Calculated properties

Q: What does RPBE//rev-vdW-DF2 give for the reaction Ru(dmpd)* + O* → Ru* + CH3C(CH2)CHC(CH3)CH2O* on Ru(10-11) (dmpd: 2,4-dimethylpentadienyl) (remark: this method puts whole depositions too far uphill)?
A: The reaction energy (each species adsorbed separately) is 1.17 eV.

Task: estimate the optB88-vdW//rev-vdW-DF2 result for the reaction CH3NH2* → CH2NH2* + H* on Mo/N-terminated β-Mo2N(001) (remark: not checked against measurements; the program warned about an electronic state).
Answer: reaction energy (each species adsorbed separately) -0.01 eV

Q: What does RPBE//r2SCAN+rVV10 give for the etch step (*O)3Si(CH3) + HF(g) → (*O)3SiF + CH4(g) (HF replacing CH3) on amorphous SiO2 with 4.1 Si-CH3 per nm² (at the Si that starts bonded to O at 1.61, O at 1.64, O at 1.66 and C at 1.84 Å, whose 1.84 Å bond breaks, 1.45 nm² cell) (remark: not checked against measurements; may include the release of crowding strain; one patch of a glass that a learned potential made; one site of one small amorphous model)?
A: The reaction energy (from the separated reactants to the separated products) is -1.69 eV, the reaction energy (from the separated reactants to the adsorbed products, before desorption) is -1.60 eV and the desorption energy of the gaseous product is -0.09 eV.

Task: estimate the rev-vdW-DF2 result for the reaction Hf(N(CH3)2)(NH2)* → Hf(N(CH3)2)(NH)* + H* on Hf/N-terminated HfN(100) (remark: this method puts whole depositions too far uphill; the program warned about an electronic state).
Answer: reaction energy (each species adsorbed separately) -0.25 eV

Q: What does RPBE//rev-vdW-DF2 give for the reaction step from Al(CH3)3F* and MoO2F* to Al(CH3)2F* and MoO2(CH3)F* on the Mo(110) facet (remark: this method puts whole depositions too far uphill; a pose with a barely broken bond is lower)?
A: The reaction energy (each species adsorbed separately) is -0.42 eV.

Task: estimate the rev-vdW-DF2 result for the reaction HCl* → Cl* + H* on Si-terminated CoSi2(111) precovered with 5.4 SiCl per nm² (simulation cell of 1.12 nm² in the surface plane) (remark: not checked against measurements).
Answer: reaction energy (each species adsorbed separately) -0.63 eV

Task: estimate the RPBE//rev-vdW-DF2 result for the decomposition of chemisorbed or physisorbed NCH2CHN to surface-bound CH2CHN and N on Al/Ni-terminated NiAl(110) (remark: not checked against measurements).
Answer: reaction energy (each species adsorbed separately) 0.29 eV

Task: estimate the rev-vdW-DF2//r2SCAN+rVV10 result for the reaction MoCl5 → MoCl4* + Cl* at a full inhibitor layer of 1-hexene (bound by BuCHCH2 → C6H11* + ½ H2; 3.4 per nm²) on W (110), bare (lateral cell area: 1.48 nm²) (remark: not checked against measurements; other bonds change too; the inhibitors move aside, over an unknown barrier).
Answer: reaction energy (from the separated reactants to the adsorbed products) -3.41 eV

Task: estimate the optB88-vdW//r2SCAN+rVV10 result for the reaction Ge2H6 → GeH2(GeH3)* + H* on buckled-dimer p(2×2) phase of the clean (100) face of silicon (lateral cell area: 1.18 nm²) (remark: not checked against measurements).
Answer: reaction energy (from the separated reactants to the adsorbed products) -2.36 eV

Q: What does rev-vdW-DF2 on r2SCAN+rVV10 geometries give for the reaction Si-C + NH3 → Si-NH2 + H-C of one molecule with one Si-C bond in amorphous SiCN:H dielectric whose H atomic fraction is 39% (represented by Si36N22C28H54) (for one representative 1.85 Å Si–C bond, attacked Si coordinated by 1 N and 3 C, leaving C by 1 H and 3 Si, at 104°, 111° and 116° to the breaking bond) (remark: the same calculation in r2SCAN+rVV10 missed its lab check on reaction energies; the glass is a bond-switching model; other bonds change too)?
A: The reaction energy (from the free gas and the empty glass, negative if favourable) is 1.73 eV.

Task: estimate the RPBE//rev-vdW-DF2 result for AlHBr* → AlH* + Br* on the Al-terminated Al3Ti(110) surface (remark: this method puts whole depositions too far uphill).
Answer: reaction energy (each species adsorbed separately) 0.29 eV

Q: What does rev-vdW-DF2//r2SCAN+rVV10 give for the etch step *TiBr + *Br → TiBr2(g) (the Ti is an adatom, and takes Br from the terrace) on Ti(0001) with 3.4 Br per nm² on its terrace (1.19 nm² cell) (remark: not checked against measurements; its electronic state is in doubt; r2SCAN+rVV10's magnetism here may be an artefact; the open-shell product is less sure)?
A: The reaction energy (to the separated products) is 5.16 eV and the desorption energy of the gaseous product is 5.12 eV.